Calculated properties

Formula & System & Theory & Remark & Result \\
\hline
gaseous 1,2,4-triazole & N atom (bonded to C and N), isolated molecule & PBEsol ΔSCF on r2SCAN+rVV10 geometries & - & N 1s binding energy (referenced to the vacuum level, calibrated to one measured line) 405.91 eV; shift in N 1s core ionisation energy relative to nitrogen attached to 3 H in NH₃ gas 0.39 eV \\
substrate-free film comprising 5 (111) cation planes of the cubic ZrO₂ crystal (P-43m) & with 4 H2O taken up on each face per 45 Å² cell & LDA on r2SCAN+rVV10 geometries & the same calculation in r2SCAN+rVV10 missed its lab check; the film left that phase as it relaxed, and what it became depends on the search; the bare film was held to its symmetry & mean H₂O uptake energy per molecule, relative to the adsorbate-free film (negative if downhill) -1.445 eV \\
hydroxylated α-Al₂O₃(0001) surface with 15.3 bridging OH groups per nm² & surface Al atom (bonded to 5 O; 1.4 Å below the adsorbate-free surface's top heavy atom) beside the adsorbed product of the step O-H* + WF6 → O-WF5* + HF, coverage 0.73 per nm² & HSE06 ΔSCF on r2SCAN+rVV10 geometries & its lab check passed, but had no case like this; the product may have lower forms & EB(Al 2p3/2) − EB(substrate Al 2p3/2) 0.41 eV \\
gaseous Si(NH2)4⁺ & doublet, cation of: tetraaminosilane & ωB97X-D3(BJ) & - & minimum Si–N distance between central atom and ligand 1.668 Å; center-to-ligand d_max(Si–N) 1.756 Å; N-Si-N bond angle (min.) 89 deg; largest nitrogen–silicon–nitrogen bond angle 118 deg \\
fluorinated m-HfO₂(-111) slab with F coverage of 18.3 nm⁻² & one impact of a neutral 35 eV Ar atom, incident along the normal, on a line that passes 1.14 Å from F 1.0 Å above the top and 1.30 Å from Hf 0.5 Å below the top, slab at 0 K & r2SCAN molecular dynamics & not checked against measurements; one trajectory, not a mean & exit energy of the reflected Ar 4.75 eV; fraction of incident energy retained by the reflected Ar 13.6 %; exit angle of the scattered Ar from the surface normal 15 deg; scattering angle of reflected Ar relative to the incident direction 165 deg \\
initially clean NiAl(110) after adsorption of 17.3 F atoms per nm² & removal of one surface atom as AlF3(g), 0.92 nm² cell & r2SCAN+rVV10 & not checked against measurements; a rebuilt layer, which a real surface needn't reach; an upper bound & removal energy of the most easily removed site found, with surface species providing any ligands 3.11 eV \\
freestanding (111)-oriented monoclinic Hf₀.₅Zr₀.₅O₂ (P21/c) thin film with a thickness of 5 cation layers & Hf and Zr in alternate planes, with 5 H2O taken up on each face per 49 Å² cell & PBEsol on r2SCAN+rVV10 geometries & not checked against measurements & energy measured from the monoclinic (P21/c) bulk and a reservoir of free H₂O at 0 K -163.0 meV per cation \\
amorphous multicomponent oxide with In, Ga and Zn cations in a mole ratio of 10:1:1 & O atom (bonded to 4 In at 2.11 to 2.31 Å), defect-free, quenched sample 1 & HSE06 on r2SCAN geometries & such values missed their lab check; a learned potential made the glass & ¹⁷O quadrupole coupling constant (C_Q) 2.02 MHz \\
SiFI₂(ads) → SiFI(ads) + I(ads) on Si-terminated NbSi₂(10-12) & - & harmonic transition-state theory on RPBE//rev-vdW-DF2 & the saddle has no imaginary mode on a rigid slab; the barrier may be too low, as DFT didn't follow the whole path & log10(kf/s⁻¹) at 200 °C 9.0; log10(kf/s⁻¹) at 300 °C 9.5; log10(kf/s⁻¹) at 400 °C 9.9; log10 of the backward rate constant in site⁻¹ s⁻¹ at 300 °C and unit coverages 6.2 \\
the aqueous cleavage of the Si-Si bond of SiH2(OH)-SiH3 (a cluster model of silicon) by water & 3 further explicit waters, in pure water, direct path with no adduct & PBE0-D3(BJ)/SMD//B3LYP-D4 & this method missed its lab check; the change with temperature is unreliable & lg(k/s⁻¹) per bond from Eyring theory in pure H2O at 80 °C -3.3; lg(k/s⁻¹) per bond from Eyring theory in pure H2O at 160 °C -1.7 \\
the gas-phase dissociation GeMe(OH)⁺ → GeMe + OH⁺ & - & ωB97M-V//ωB97X-D3(BJ) & not checked against measurements & D(0 K) 8.92 eV \\
amorphous HfO2 on monolayer WS2 & O atom (bonded to 2 Hf at 1.97 to 1.98 Å with an angle of 133°; 2.2 Å into the amorphous HfO2 from the interface) in a stack & HSE06 ΔSCF on HSE06+D3(BJ) geometries & atoms' shifts narrowly missed their lab check; one small model of the interface & ΔEB(O 1s) referenced to the average line position inside the a-HfO₂ layer -0.91 eV \\
breakdown of Al(C₂H₅)Cl₂ already adsorbed on Al/Ir-terminated IrAl(110) into AlCl₂* and C₂H₅* & - & RPBE//rev-vdW-DF2 & an earlier saddle may be higher & activation energy from the adsorbed reactant 0.23 eV; apparent activation energy relative to the gas-phase reactant -0.68 eV \\
clean Ru(0001) & reaction Zr(NMe2)4 → Zr(NMe2)3* + NMe2* (Zr(NMe2)4 = tetrakis(dimethylamido)zirconium), 1.01 nm² cell, gas at 10 Pa & transition-state theory on r2SCAN+rVV10 & this method missed its lab check on sticking probabilities; crowded by its periodic images; the product can fall back, so it assumes a further step that takes 1 s; with estimated vibrations & log10(r_net / s⁻¹) per site at 150 °C, competing reactions neglected 0.7; log10(r_net / s⁻¹) per site at 250 °C, competing reactions neglected 0.5; log10(r_net / s⁻¹) per site at 350 °C, competing reactions neglected 0.4; log10(r_net / s⁻¹) per site at 450 °C, competing reactions neglected 0.3 \\
ZrO₂ (Pca2₁) doped with Ce at 6.25% of the cation sublattice & (001) film at +3% biaxial strain, one quasi-random Zr30Ce2O64 cell & LDA & not checked against measurements & cell parameter a 5.386 Å; lattice constant b 5.195 Å; lattice parameter c 4.960 Å \\
product complex of the gas-phase silylation RhCp(CO)2 + SiH4 → Rh(SiH3)(CO)2 + CpH & singlet & r2SCAN-D4//ωB97X-D3(BJ) & not checked against measurements & relative enthalpy at 298 K (vs. separated reactants) 18.2 kJ mol⁻¹ \\
orthorhombic-phase (100) Hf₀.₅Zr₀.₅O₂ on top of a-SiO₂ & mean line of the regular O atoms inside the amorphous SiO2 in a stack & PBEsol on HSE06 geometries & one small model of the interface; the alloy is an ordered stand-in & std. dev. over atoms of the initial-state O 1s BE shift 0.16 eV \\
Si & Cᵢ-S(Si) pair, charge +1, spin 1/2, about Cs symmetry, nucleus: Si with 1 C at 1.89 Å and 3 Si at 2.35 to 2.43 Å, 1.89 Å from the atom with the most spin & HSE06 & - & Voronoi spin population of the atom 0.006 electrons; l = 0 projected spin population in the atom's PAW sphere -0.004 electrons; integrated p spin density inside the atomic PAW sphere -0.011 electrons; d-projected spin magnetization within the atom's PAW sphere 0.010 electrons \\
gas-phase reaction Mo(CO)5(PH3) → Mo(CO)5 + PH3 & - & PBE0-D3(BJ) & - & initial-state Mo-P bond length for the ligand that is lost 2.482 Å; total Wiberg-Mayer bond index to the leaving ligand 0.48; relaxed force constant (1/compliance constant) of the scissile bond 124 N/m; total Bader charge of the departing ligand in the reactant complex 0.08 e; bond snapping energy (electronic, unrelaxed fragments) 163 kJ mol⁻¹ \\
gas-phase reaction GaCl2(iPr-amd) → GaCl2 + iPr-amd & iPr-amd: N,N'-diisopropylacetamidinato & PBE0-D3(BJ) & not checked against measurements & bond-breaking enthalpy at 298 K 402.2 kJ mol⁻¹; entropy change of the reaction at 298 K and 1 bar 201 J/(mol K) \\
dissociation of aqueous [Al(C₂H₃O₂)(H₂O)₅]²⁺ into [Al(C₂H₃O₂)(OH)(H₂O)₄]⁺ and H⁺ & ligand, in any protonation state: acetate & ωB97M-V/SMD//B3LYP-D4 with 12 explicit outer waters & this method missed its lab check; the method's mean absolute error on like measurements is 1.6 log units & acid ionization constant (pK_a) at 25 °C 3.9; standard reaction free energy ΔG° at 25 °C 22.4 kJ mol⁻¹ \\
Ir_2 cluster on α-cristobalite SiO₂(101) with 4.9 Si-CH₃ groups per nm² & - & r2SCAN+rVV10 & this method missed its lab check; reactions weren't searched for, so a lower one may exist & energy of the surface-bond-breaking configuration relative to the lowest-energy intact configuration -2.25 eV \\
loss of one H atom from adsorbed CH₂ to the Ni/Si-terminated NiSi(111) surface, leaving CH* and H* & - & harmonic transition-state theory on RPBE//rev-vdW-DF2 & - & log10(kf/s⁻¹) at 200 °C 0.8; log10(kf/s⁻¹) at 300 °C 3.0; log10(kf/s⁻¹) at 400 °C 4.6; log10 of the backward rate constant in site⁻¹ s⁻¹ at 300 °C and unit coverages 2.5 \\
polar orthorhombic ZrO₂ (space group 29) with cation-site Sm at 6.25% and compensating O vacancies on 1.56% of the O sublattice & stress-free, one quasi-random Zr30Sm2O63 cell, uniform polarization reversal through the tetragonal structure & r2SCAN+rVV10 & - & average relative displacement of anions and cations on polarization reversal 0.524 Å; path-averaged dynamical charge of the anion -1.97 e \\
the reactant complex of the gas-phase reaction HfCp2Cl2 + HOSiH2OSiH2OH → Hf(OSiH2OSiH2OH)Cp2Cl + HCl & singlet; second reactant: a molecular model of a pair of neighbouring silanols; surface modeled: silica & ωB97X-D3(BJ) & - & Hf-Cl internuclear distance for the bond broken in going from reactants to products 2.46 Å; Mayer bond index of the Hf-Cl bond that the reaction cleaves 0.81; H-O internuclear distance for the bond broken in going from reactants to products 0.97 Å; Mayer bond index of the H-O bond that the reaction cleaves 0.88; Hf–O separation for the bond created by the reaction 3.97 Å; bond order (Mayer) of the Hf–O bond formed on going from reactants to products 0.05 \\
an interstitial O2 molecule in amorphous In-Ga oxide (In:Ga = 1:2) & at a site beside a void where it rests at charge 0 as a triplet O2 molecule, with O bonded to Ga at 2.26 Å, and O bonded to no metal, Fermi level at the conduction band minimum, against O2 gas & r²SCAN & a learned potential made the glass; not checked against measurements, and a related check on crystals missed; without dispersion; one site in one model & defect formation energy, q = 0 1.31 eV; defect formation energy, q = -1 0.27 eV; defect formation energy, q = -2 0.01 eV \\
antipolar orthorhombic (Pbca) Hf0.5Zr0.5O2 with La on 12.5% of the cation sites and compensating vacancies on 3.12% of the O sites & stress-free, one quasi-random Hf14Zr14La4O62 cell & r2SCAN+rVV10 & not checked against measurements & minimum pseudocubic lattice parameter 5.076 Å; length of the middle pseudocubic axis 5.160 Å; largest pseudocubic lattice parameter 5.293 Å \\
gas-phase reaction YBr2 → YBr + Br & - & ωB97M-V//PBE0-D3(BJ) & not checked against measurements & bond-breaking enthalpy at 298 K 403.7 kJ mol⁻¹; ΔrG (298 K, 1 bar) 374 kJ mol⁻¹; ΔrG (500 K, 1 bar) 353 kJ mol⁻¹; ΔrG (700 K, 1 bar) 331 kJ mol⁻¹ \\
gaseous GaH2Br & name: bromodihydridogallium & ωB97M-V without VV10//ωB97X-D3(BJ) & not checked against measurements & static isotropic electronic polarizability α_iso 7.78 Å3 \\
CHCO on the (111) surface of rhodium precovered with 6.0 oxygen atoms per nm² & 1.01 nm² cell & RPBE//rev-vdW-DF2 & the same calculation in rev-vdW-DF2 missed its lab check on clean surfaces & E_f [CH₄(g)/H₂O(g)/H₂(g) reference] 3.94 eV; adsorption energy difference from the bare surface (positive if weaker) 0.68 eV \\
beta-Si₃N₄ & V(Si)-Ge(Si) pair, charge -1, spin 1/2, about C1 symmetry, nucleus: N with 3 Si at 1.74 to 1.75 Å, 2.6 Å from the atom with the most spin & PBEsol on HSE06 geometries & - & a_iso(¹⁴N) 8.36 MHz; ¹⁴N dipolar HFCC A_dip (A∥ = A_iso + 2A_dip) 5.85 MHz; ¹⁴N nuclear quadrupole coupling constant -1.54 MHz; Voronoi spin population of the atom 0.111 electrons \\
the reaction AlBr* → Al* + Br* on Al-terminated Al3Ta(110) & - & RPBE//rev-vdW-DF2 & the saddle is mainly another motion than the bond's breaking & apparent activation energy relative to the gas-phase reactant -1.13 eV \\